According to r2SCAN+rVV10, the reaction Si-O + H2O → Si-OH + H-O of one molecule with one Si-O bond in amorphous ZrSiO4 (at one 1.67 Å bond picked as typical, with the attacked Si bonded to 4 O, and the leaving O to 1 Si and 2 Zr at angles of 126° and 129° to the bond) (remark: barely checked against measurements; a learned potential made the glass; other bonds change too; probably about 0.2 eV too low, to judge by coupled cluster on molecules; the search is unsure in glasses with a metal; includes the molecule's move from another atom, where it may react more easily; the attacked bond doesn't fully break) has a barrier to reaction from the molecule's energetically most favourable state beside the bond of 2.29 eV.
According to optB88-vdW//r2SCAN+rVV10, the reaction SiMe2(nBu)(NMe2) → C8H20NSi* + H* (by C-H scission; SiMe2(nBu)(NMe2) = butyl(dimethylamino)dimethylsilane) on pristine Mo(110) (lateral cell area: 1.12 nm²) (remark: r2SCAN+rVV10 missed its lab check on barriers; crowded by its periodic images) has an energy barrier with respect to the adsorbed state of 0.50 eV and a transition-state energy referenced to the reactants at infinite separation of -1.00 eV.
According to r2SCAN+rVV10, the reaction N-H* + Ru(tmm)(CO)3 → N-Ru(CO)3(tmm·H)* (with one of the surface's NH2 pulled off it and onto the Ru in the product's settled form, so that the unit has no bond to the surface; Ru(tmm)(CO)3 = tricarbonyl(trimethylenemethane)ruthenium) on NH2/NH3-terminated AlN(0001), with NH2 on 3/4 and NH3 on 1/4 of the topmost Al atoms (lateral cell area: 1.00 nm²) (remark: this method missed its lab check on barriers; a lower path may exist; other bonds change too; the polar slab has an unscreened field) has an energy barrier with respect to the adsorbed state of 2.57 eV and a transition-state energy referenced to the reactants at infinite separation of 2.04 eV.
At the rev-vdW-DF2//r2SCAN+rVV10 level, the reaction C2H5* → H* + C2H4(g) (β-hydride elimination; the group's β H atom goes to a surface Ga atom that is bonded to its site) at the two atoms of one dimer (As-C2H5 and bare As) on otherwise clean GaAs(001)-β2(2×4) surface (dimer of the uppermost layer, lateral cell area of 2.55 nm²) (remark: not checked against measurements; the saddle covers only part of the step) shows an activation energy barrier (E_a) of 1.69 eV and an E_b,rev from an intermediate state of 0.36 eV.
At the rev-vdW-DF2//r2SCAN+rVV10 level, the ligand transfer F* + GaCl3 → Cl* + GaFCl2, which hands Cl to a top Al atom (originally bonded to 5 F) on α-AlF3(01-12) at its fivefold site (1.92 nm² cell) (remark: r2SCAN+rVV10 missed its lab check on barriers; no saddle was found; the ligand ends on another atom) shows a reaction barrier with respect to the adsorbed reactant of 2.10 eV.
At the HSE06-D3(BJ)//r2SCAN+rVV10 with a ωB97M-V cluster correction level, the reaction AsH3(g) → AsH2* + H* (dissociative adsorption) at two bonded surface atoms (bare Ge and bare Ge) on otherwise H-covered Ge(110) (1.36 nm² cell) (remark: r2SCAN+rVV10 missed its lab check on barriers) shows an activation energy with respect to the adsorbed reactant of 0.99 eV, an apparent barrier referenced to separated reactants of 0.24 eV and an energy barrier of the reverse step of 2.17 eV.
At the r2SCAN+rVV10 level, the reaction O-H* + Ru(chd)(CO)3 → O-Ru(CO)3(chd·H)* (Ru(chd)(CO)3 = tricarbonyl(1,3-cyclohexadiene)ruthenium) on amorphous MoO3 with 4.1 OH per nm² (a model of molybdenum's native oxide) (1.46 nm² cell) (remark: this method missed its lab check on barriers; an electron probably moves on adsorption; one patch of a glass that a learned potential made) shows an energy barrier with respect to the adsorbed state of 0.94 eV.
At the r2SCAN+rVV10 level, the reaction N-AlMe2* + NH3 + NH3 → N-AlMe(NH2)* + CH4 + NH3 (co-reactant's ligand exchange; following N-H* + AlMe3 → N-AlMe2* + CH4; the grafted Al is bonded to one N and two NH2 of the surface) on β-Si3N4 (0001) surface with NH2 and NH densities of 6.0 and 6.0 nm⁻², respectively (1.50 nm² slab cell) (remark: this method missed its lab check on barriers) shows an activation energy with respect to the adsorbed reactant of 1.53 eV and an apparent barrier referenced to separated reactants of 0.76 eV.
At the r2SCAN+rVV10 level, the reaction Si2H6(g) → Si2H5* + H* (dissociative adsorption) at neighbouring atoms of two dimers in one row (bare Si and bare Si) on clean Si(001) 2×1 (2.36 nm² slab cell) (remark: this method missed its lab check on barriers) shows an activation energy with respect to the adsorbed reactant of 0.12 eV, an apparent barrier referenced to separated reactants of -0.51 eV, an energy barrier of the reverse step of 1.71 eV and an energetic span δE, max(E_j − E_i) with state j after state i of 0.12 eV.
At the r2SCAN+rVV10 level, the reaction Ru(cymene)(chd) → C16H21Ru* + H* (by C-H scission; Ru(cymene)(chd) = (1,3-cyclohexadiene)(p-cymene)ruthenium) on pristine Ru(0001) (lateral cell area: 1.01 nm²) (remark: this method missed its lab check on barriers; a higher saddle may lie on the way; crowded by its periodic images; the adsorbed molecule has a nearly broken bond) shows an energy barrier with respect to the adsorbed state of 1.00 eV.
According to rev-vdW-DF2//r2SCAN+rVV10, the reaction CoCp2 → C10H9Co* + H* (by C-H scission; CoCp2 = bis(cyclopentadienyl)cobalt) at a full inhibitor layer of aniline (bound by aniline → C6H6N* + ½ H2; 2.0 per nm²) on pristine Co(0001) (lateral cell area: 1.47 nm²) (remark: not checked against measurements; an unconfirmed saddle; its electronic state is in doubt; the inhibitors move aside, over an unknown barrier) has an energy barrier with respect to the adsorbed state of 0.94 eV.
According to HSE06-D3(BJ)//r2SCAN+rVV10, the ligand transfer F* + SiCl2(CH3)2 → Cl* + SiFCl(CH3)2, which hands Cl to a top Mg atom (originally bonded to 5 F) on MgF2(110) facet (lateral cell area of 1.58 nm²) (remark: r2SCAN+rVV10 missed its lab check on barriers) has a reaction barrier with respect to the adsorbed reactant of 0.92 eV, an energy of the TS referenced to the separated reactants of -0.18 eV and a reverse barrier from the adsorbed products of 0.81 eV.